Computed values

crystal & symmetry & case & theory & remark & result \\
\hline
amorphous oxide with a metal composition of In:Ga:Zn = 2:1:2 & - & In atom (bonded to 6 O; to 5 O without the defect; 3.84 Å from the defect) at an O vacancy holding one H (charge -1; as H on metal; the missing O was bonded to 3 In and 1 Zn; nearest metals In at 1.8 Å, In at 2.2 Å, Zn at 2.2 Å, In at 2.3 Å and Zn at 3.7 Å) & DFT-r2SCAN & such values missed their lab check, which had only other elements; a learned potential made the glass; it may ionize in a larger cell; metals trap two of the electrons, and in HSE06 such forms are almost never as stable as charge +1 & ¹¹⁵In nuclear quadrupole coupling constant (C_Q) -272 MHz; electric field gradient asymmetry parameter 0.88 \\
SiH₂Cl₂ adsorption on the Ru/Si-terminated CsCl-type RuSi(110) surface bearing 7.2 Cl per nm² & - & 0.97 nm² cell & RPBE//rev-vdW-DF2 & the same calculation in rev-vdW-DF2 missed its lab check on clean surfaces; the layer rearranges into a higher form than its reference, and a lower one may exist & adsorption energy (negative values indicate binding) 1.01 eV \\
cubic diamond (C) & - & germanium substitutional adjacent to a native carbon interstitial, charge -2, atom: C with 3 C at 1.32 to 1.38 Å, part of the defect & HSE06 ΔSCF on r2SCAN geometries & such values missed their lab check; one k-point can split like atoms by about 0.3 eV & C 1s core-level shift relative to the perfect crystal -7.65 eV \\
amorphous Ga₂O₃ & - & O atom (bonded to 2 Ga; to 3 Ga without the defect; 3.84 Å from the defect) at interstitial H (charge -1; as a hydroxyl; nearest metals Ga at 2.4 Å, Ga at 2.4 Å, Ga at 2.9 Å, Ga at 3.3 Å and Ga at 3.4 Å) & HSE06 on r2SCAN geometries & such values missed their lab check; a learned potential made the glass; metals trap two of the electrons; includes a lasting rearrangement of the glass & nuclear quadrupole coupling constant C_Q of ¹⁷O 5.35 MHz \\
single F atom on a pristine freestanding 1H-MoS₂ monolayer & - & at the transition state for passing through & HSE06-D3(BJ) on r2SCAN+rVV10 geometries & bonds of the sheet break open & net spin magnetic moment μs 1 μ_B; largest antiparallel local magnetic moment (magnitude, within the PAW sphere) 0.42 μ_B; largest magnitude among the atomic moments, PAW sphere 0.69 μ_B; theoretical Eg at Γ (81-atom periodic sheet) 0.79 eV \\
bare Ir(111) & - & ordered monolayer of the sulfonic acid C6H6O3S (R-SO3H → RSO3* + ½ H2, R = phenyl), 3.93 molecules per nm², 2 per cell & r2SCAN+rVV10 on rev-vdW-DF2 geometries & not checked against measurements; a thicker slab probably binds a little more strongly & energy of reaction per attached molecule starting from the unfunctionalised substrate and the gas (negative if downhill) -1.46 eV \\
Ge & - & interstitial vanadium, at the measured lattice, charge +2, spin 3/2, about Td symmetry, nucleus: Ge with 4 Ge at 2.44 Å, 5.02 Å from the atom with the most spin, mean of 4 alike & DFT-HSE06 & the isotropic part lacks core polarization & ⁷³Ge hyperfine principal value A1 (ordered by increasing magnitude) -3.48 MHz; intermediate-magnitude principal value of the ⁷³Ge hyperfine tensor -3.48 MHz; ⁷³Ge principal hyperfine coupling constant (largest in magnitude) -4.21 MHz \\
a shorted capacitor of polar (Pca21) Hf0.5Zr0.5O2 (001) between Pt(110) electrodes & - & 8 cation planes thick, ordered alloy, fcc Pt strained to fit the film, abrupt single-domain model, polarization counted from cubic fluorite & PBEsol on r2SCAN+rVV10 geometries & the same calculation in HSE06 missed its lab check; the electrode is strained by up to 5.7%; an electrode reconstructed & hole barrier Φh at the interface with positive bound polarization charge 1.08 eV \\
amorphous oxide with a metal composition of In:Ga:Zn = 1:1:4 & - & O atom (bonded to 2 In and 2 Zn at 1.97 to 2.25 Å), defect-free, quenched sample 6 & r2SCAN with semicore states & such values missed their lab check; a learned potential made the glass & nuclear quadrupole coupling constant C_Q of ¹⁷O -2.41 MHz \\
polar orthorhombic (Pca21) HfO2 with Be on 3.12% of the cation sites and compensating vacancies on 1.56% of the O sites & - & (001) film at +2% biaxial strain, one quasi-random Hf31BeO63 cell, uniform polarization reversal with the polar and spacer layers swapping roles & r2SCAN+rVV10 & - & average anion displacement during polarization switching, measured against the cations 0.458 Å; path-averaged dynamical charge of the anion -1.91 e \\
H/Si(110) surface, H-covered everywhere but the reaction site & - & reaction AsH3(g) → AsH2* + H* (dissociative adsorption) at two top atoms that face each other across a trough (bare Si and bare Si), 1.25 nm² cell & rev-vdW-DF2//r2SCAN+rVV10 & not checked against measurements & adsorption energy of the reactant before it reacts (negative values mean binding) -0.25 eV; overall reaction energy, from the separated reactants to the product -2.61 eV \\
oxygen vacancy (V_O) close to the interface between amorphous La₂O₃ and amorphous HfO₂ & - & 2.3 Å into the amorphous La2O3 from interface 1, at a site bonded to 4 La, Fermi level at the VBM of amorphous La2O3, against O2 molecules & DFT-HSE06 & one site in one model; includes a wider rearrangement of the stack; not checked against measurements & defect formation energy in charge state +1 2.16 eV \\
gaseous Ru(CO)3 & - & name: tricarbonylruthenium & binary-encounter-Bethe (BEB) theory on G0W0 levels//ωB97X-D3(BJ) & not checked against measurements & k_ion (Maxwellian electrons, kBT = 2 eV) 7.9e-16 m³/s; k_ion (Maxwellian electrons, kBT = 3 eV) 4.6e-15 m³/s; k_ion (Maxwellian electrons, kBT = 5 eV) 2.4e-14 m³/s; k_ion (Maxwellian electrons, kBT = 10 eV) 1.1e-13 m³/s \\
reaction Ni(dmap)* + H* → Ni* + Hdmap* on Ni/Si-terminated NiSi(010) (axes b < a < c) & - & Hdmap: 1-dimethylamino-2-propanol, dmap: 1-dimethylamino-2-propoxide & harmonic transition-state theory on rev-vdW-DF2 & this method missed its lab check on barriers; only an estimate, as no saddle converged & base-10 logarithm of the per-site forward rate constant in s⁻¹ at 200 °C and unit coverages -5.8; base-10 logarithm of the per-site forward rate constant in s⁻¹ at 300 °C and unit coverages -2.5; base-10 logarithm of the per-site forward rate constant in s⁻¹ at 400 °C and unit coverages -0.1; log10 of the site-normalized backward rate constant in s⁻¹ at unit coverages, 300 °C 11.3 \\
polar orthorhombic (Pca2_1) ZrO₂, Sr on 3.12% of cation sites, compensating O vacancies on 1.56% of O sites, uncompensated O vacancies on 3.12% of O sites & - & stress-free, one quasi-random Zr31SrO61 cell, uniform polarization reversal with oxygen crossing the cation planes, through Pbcm & r2SCAN+rVV10 & - & average anion displacement during polarization switching, measured against the cations 0.713 Å; path-averaged dynamical charge of the anion -2.01 e \\
polar orthorhombic (Pca21) Hf₀.₅Zr₀.₅O₂ with Sc on 3.12% of the cation sites and F on 1.56% of the anion sites & - & stress-free, one quasi-random Zr16Hf15ScO63F cell, uniform polarization reversal through the tetragonal structure & r2SCAN+rVV10 & - & transition-state volume per cation 33.55 Å^3; theoretical bandgap (at the transition state) 4.82 eV \\
wet-chemical oxidation of the Ge-Ge bond in the germanium model cluster Ge(OH)₃-GeH₃ by aqueous peracetic acid containing HF & - & 3 further explicit waters, etchant at 1 mol/L, its parts already together, an alternative to the lowest path found, multistep oxidation & LC-ωPBE-D3(BJ)/SMD//B3LYP-D4 & this method missed its lab check; ωB97M-V's barriers for Ge and SiGe are far above those from measured etch rates & maximum Gibbs energy rise from the reactants or any minimum to a later transition state at 25 °C 129.7 kJ mol⁻¹ \\
polar orthorhombic (Pca21) ZrO2 with Y on 3.12% of the cation sites and Cl on 1.56% of the anion sites & - & stress-free, one quasi-random Zr31YO63Cl cell & r2SCAN+rVV10 & - & average Z*_Born(Y) 4.04 e; average Z*_Born(Zr) 5.36 e; average Z*_Born(O) -2.68 e; average Z*_Born(Cl) -1.16 e \\
MgZn₇Se₈ & F4̄3m & carbon on the selenium site, an ordered alloy, on the 16e site with 3 Zn + 1 Mg neighbours at a mean 2.47 Å & DFT-r2SCAN & - & QTAIM charge of the C atom with the defect in the +2 charge state -1.04 e; QTAIM charge of the C atom with the defect in the +1 charge state -1.14 e; QTAIM charge of the C atom with the defect in the -1 charge state -1.40 e; QTAIM charge of the C atom with the defect in the -2 charge state -1.66 e \\
individual Mn adatom at the Rh(111) B-step with triangular microfacets & - & - & transition-state theory on PBEsol & the same calculation in r2SCAN+rVV10 missed its lab check on barriers & rate constant k(25 °C) per path for hops along the step's lower edge 800000 s⁻¹; rate constant k(100 °C) per path for hops along the step's lower edge 1.6e+07 s⁻¹; rate constant k(250 °C) per path for hops along the step's lower edge 4.8e+08 s⁻¹; rate constant k(400 °C) per path for hops along the step's lower edge 3.2e+09 s⁻¹ \\
amorphous indium-gallium oxide (1:1 In:Ga) & - & O atom (bonded to 3 In; 2.55 Å from the defect) at an O vacancy holding one H (charge -1; as H on metal; the missing O was bonded to 1 In and 2 Ga; nearest metals Ga at 1.6 Å, Ga at 1.6 Å, In at 2.3 Å, In at 3.4 Å and Ga at 3.6 Å) & DFT-r2SCAN & such values missed their lab check; a learned potential made the glass; metals trap two of the electrons, and in HSE06 such forms are almost never as stable as charge +1 & nuclear quadrupole coupling constant C_Q of ¹⁷O 3.53 MHz; electric field gradient asymmetry parameter 0.68 \\
single adatom of Ru on the Cu(100) substrate capped with one pseudomorphic Zn layer & - & - & DFT-PBEsol & not checked against measurements; the adatom is metastable, as it's lower once it enters or rearranges the surface; the adatom is partly embedded, or the surface buckles under it; probably depends on the cell's size; functionals disagree on its spin; the added element's arrangement is assumed & exchange diffusion barrier with a surface atom 0.495 eV \\
MgO & - & nitrogen on the oxygen site, net spin 0 μB at charge +3 and 1 μB at charge +2 & DD-r2SCAN & it has rearranged away from the named sites; a lower electronic state was found; one charge is never the lowest (negative U); such values missed their lab check & lattice relaxation energy in charge state +3, starting from the relaxed structure of charge state +2 2.53 eV; lattice relaxation energy in charge state +2, starting from the relaxed structure of charge state +3 4.94 eV \\
SiC & F4̄3m & Si on C's site at the Si core of the 90° Shockley partial, Burgers vector 1/6⟨112⟩, line along ⟨110⟩, glide plane (111), core structure: glide set, with the double-period reconstruction, one defect per 12.3 Å of line & DFT-r2SCAN & this method missed its lab check in Si & Eb to the dislocation (Eb > 0 attractive), EF − E_VBM = 0.52 eV 2.78 eV; Eb to the dislocation (Eb > 0 attractive), EF − E_VBM = 1.72 eV 2.34 eV \\